DFT results

Within r²SCAN, the (10-14) surface of Th2CN (R-3m) is found to have a r2SCAN E_ads(H2, molecular) of -0.15 eV.

Within r²SCAN, the (010) surface of monoclinic BeS (beryllium monosulfide) (#9) is found to have a r2SCAN E_ads(H2, molecular) of -0.27 eV.

The (110) surface of La3GaO6 (Cmc21) was studied in r²SCAN, where its r2SCAN E_ads(H2, molecular) equals -0.12 eV.

Within r²SCAN, the (111) surface of Sc3GaO6 (Ia-3) is found to have a r2SCAN E_ads(H2, molecular) of -0.13 eV.

an orthorhombic LiRhSn(010) slab (#63) was studied in r²SCAN, where its r2SCAN E_ads(H2, molecular) equals -0.08 eV.

a tetragonal Lu2BiO2(103) slab (#139) was studied in r²SCAN, where its r2SCAN E_ads(H2, molecular) equals -0.12 eV.

The (101) surface of LiNiBi (Pnma) was studied in r²SCAN, where its r2SCAN E_ads(H2, molecular) equals -0.10 eV.

a monoclinic Sc8As4S3(001) slab (#12) was studied in r²SCAN, where its r2SCAN E_ads(H2, molecular) equals -0.16 eV.

a monoclinic Y11HfGe6Se6(010) slab (#5) was studied in r²SCAN, where its r2SCAN E_ads(H2, molecular) equals -0.21 eV.

a monoclinic Ba2MnO3(10-1) slab (#15) was studied in r²SCAN, where its r2SCAN E_ads(H2, molecular) equals -0.09 eV.

Within r²SCAN, a trigonal InRh12Sb10Se13(10-11) slab (#143) is found to have a r2SCAN E_ads(H2, molecular) of -0.77 eV.

Within r²SCAN, the (130) surface of CaIrO3 (Cmcm) is found to have a r2SCAN E_ads(H2, molecular) of -0.66 eV.

Within r²SCAN, a tetragonal TaMo2O6(110) slab (#136) is found to have a r2SCAN E_ads(H2, molecular) of -0.42 eV.

The (131) surface of TiGe2 (Cmcm) was studied in r²SCAN, where its r2SCAN E_ads(H2, molecular) equals -0.40 eV.

a trigonal La5Pt2Bi5(01-14) slab (#164) was studied in r²SCAN, where its r2SCAN E_ads(H2, molecular) equals -0.14 eV.

an orthorhombic YbPtGaAl(001) slab (#62) was studied in r²SCAN, where its r2SCAN E_ads(H2, molecular) equals -0.13 eV.

Within r²SCAN, the (10-14) surface of TiCrC2 (R-3m) is found to have a r2SCAN E_ads(H2, molecular) of -0.15 eV.

The (-121) surface of ScTi9N9 (P-1) was studied in r²SCAN, where its r2SCAN E_ads(H2, molecular) equals -0.15 eV.

Within r²SCAN, a trigonal Sc2O(01-11) slab (#164) is found to have a r2SCAN E_ads(H2, molecular) of -0.13 eV.

a rhombohedral Pd4PtCu4Zn(11-20) slab (#160) was studied in r²SCAN, where its r2SCAN E_ads(H2, molecular) equals -0.34 eV.

a tetragonal Zn4NiS5(210) slab (#82) was studied in r²SCAN, where its r2SCAN E_ads(H2, molecular) equals -0.07 eV.

an orthorhombic YNiGe2(131) slab (#63) was studied in r²SCAN, where its r2SCAN E_ads(H2, molecular) equals -0.40 eV.

Within r²SCAN, an orthorhombic NbMoO4(001) slab (#60) is found to have a r2SCAN E_ads(H2, molecular) of -0.36 eV.

a cubic ordered RhCd0.125Zn0.875Sb(111) slab (#225) was studied in r²SCAN, where its r2SCAN E_ads(H2, molecular) equals -0.45 eV.